DFT results

r2SCAN gives YCu2Zn (Pnma) a formation energy per atom of -0.28 eV per atom.
r2SCAN+rVV10 gives La8Bi3Te4Se (R-3m) a shear modulus of 30.9 GPa, a modulus of elasticity of 78.9 GPa, a Poisson's ratio of 0.28, a theoretical density of 7.10 g/cm^3, a bulk modulus (K) of 58.9 GPa and a universal elastic anisotropy index of 2.7.
r2SCAN+rVV10 predicts that Li4Y3ScTe8 (R-3m) has a cell volume per atom of 27.8 Å³ per atom.
r2SCAN predicts that Fe2Ni9Ga (P4/mmm) has a Fe 3d electron count per atom (filled states) of 6.6, an E_F-referenced center of mass of the occupied Fe 3d partial DOS of -3.75 eV, a Ni 3d electron count per atom (filled states) of 8.8, an E_F-referenced center of mass of the occupied Ni 3d partial DOS of -2.34 eV, a Ga 4s electron count per atom (filled states) of 1.3 and an E_F-referenced center of mass of the occupied Ga 4s partial DOS of -7.62 eV.